{"formula": "C6H4N10S2Zn", "sg": "C2/c, no. 15", "xc": "r2SCAN+rVV10", "electron mass (at 7° from the normal to the bc plane) [m_e]": 3.1, "electron mass (along b) [m_e]": 3.8, "electron mass (at 7° from c) [m_e]": 5.5}
{"formula": "PrZr3F15", "sg": "R3m, no. 160", "xc": "r2SCAN", "electron mass (in the ab plane) [m_e]": 20, "electron mass (along c) [m_e]": 22}
{"formula": "C15H16N2O4S", "sg": "P-1", "xc": "r2SCAN+rVV10", "electron mass (at 19° from b) [m_e]": 6.8, "electron mass (at 11° from [10−1]) [m_e]": 13}
{"formula": "NaVMoO6", "sg": "Cm, no. 8", "xc": "r2SCAN", "electron mass (along b) [m_e]": 2.3, "electron mass (at 10° from the normal to the bc plane) [m_e]": 17}
{"formula": "TlAc2PuO8", "sg": "P2/m, no. 10", "xc": "r2SCAN", "electron mass (at 15° from [10−1]) [m_e]": 15, "electron mass (at 20° from the normal to the bc plane) [m_e]": 28}
{"formula": "SrMg2Ti2O7", "sg": "Imm2", "xc": "r2SCAN", "electron mass (along a) [m_e]": 0.86, "electron mass (along c) [m_e]": 9.4, "electron mass (along b) [m_e]": 17}
{"formula": "Li2Sr3Zn2P4", "sg": "P-3m1", "xc": "r2SCAN", "electron mass (in the ab plane) [m_e]": 0.14, "electron mass (along c) [m_e]": 4.7}
{"formula": "Tl2PmDyS4", "sg": "P2/m, no. 10", "xc": "r2SCAN+rVV10", "electron mass (along a) [m_e]": 0.61, "electron mass (along b) [m_e]": 0.96, "electron mass (normal to the ab plane) [m_e]": 4.0}